Within scalar-relativistic r2SCAN, an isolated pair of neutral Mo and Re atoms (lowest electronic state found, the interaction energy over the bare nuclei's repulsion) (remark: not checked against measurements) is found to have a screening function (0.8 Å apart) of 0.0112, a screening function (0.9 Å apart) of 0.00738 and a screening function (1 Å apart) of 0.00486.
Within transition-state theory on optB88-vdW//r2SCAN+rVV10, the reaction SnCl4 → SnCl3* + Cl* on germanium (100) surface, 2×1 dimer reconstruction, with one hydrogen atom on each dimer atom (cell footprint 1.28 nm², gas pressure set to 10 Pa) (remark: r2SCAN+rVV10 missed its lab check on sticking probabilities; a lower path may exist; with estimated vibrations) is found to have a log10 of the net rate per site in s⁻¹, ignoring competing reactions (150 °C) of -8.9, a log10 of the net rate per site in s⁻¹, ignoring competing reactions (250 °C) of -7.1, a log10 of the net rate per site in s⁻¹, ignoring competing reactions (350 °C) of -6.0 and a log10 of the net rate per site in s⁻¹, ignoring competing reactions (450 °C) of -6.3.
regular aluminum-oxygen bond near the interface of amorphous Al₂O₃ on amorphous InGaZnO₄ (0.3 Å into the amorphous InGaZnO4 from interface 1, total charge 0, reaction: among the atoms of Al-O + H2, a step that breaks In-O, Zn-O, Zn-O and H-H and forms Zn-O, Zn-H, Zn-O and O-H) was studied in r2SCAN+rVV10 (remark: one path at one site in one model; not checked against measurements), where its energy of the initial state relative to the neutral site alone and H2 in the gas equals 0.23 eV and its energy of the final state relative to the neutral site alone and H2 in the gas equals 1.09 eV.
Within DFT (r2SCAN), Ru on Al's site in rhombohedral LaAlO3 in R-3c (remark: the spin is unsure) is found to have a unpaired electrons (charge +3) of 2, a unpaired electrons (charge +2) of 3, a unpaired electrons (charge +1) of 2, a unpaired electrons (charge 0) of 1, a unpaired electrons (charge -1) of 0.0 and a local moment on the Ru atom (charge +3, in its PAW sphere) of 1.52 μB.